crystal  system  functional  remark  core-level Ga 2p binding-energy shift (relative to its element's mean in the defect-free film) [eV]
a-In-Ga-O (cation ratio In:Ga = 2:1)  Ga atom (with a share of the trapped electrons; neighbours O at 1.88, 1.91 and 1.92 Å; nearest metal In at 2.65 Å; 3.42 Å from the defect) at interstitial H (charge -1; as a hydroxyl; nearest metals In at 2.4 Å, Ga at 2.4 Å, In at 2.6 Å, In at 2.6 Å and In at 3.1 Å)  HSE06 ΔSCF on r2SCAN geometries  not checked against measurements; a learned potential made the glass; metals trap two of the electrons, and in HSE06 such forms are almost never as stable as charge +1; includes a lasting rearrangement of the glass; without the cell's charged background, about 0.2 eV higher per unit of positive charge  -0.60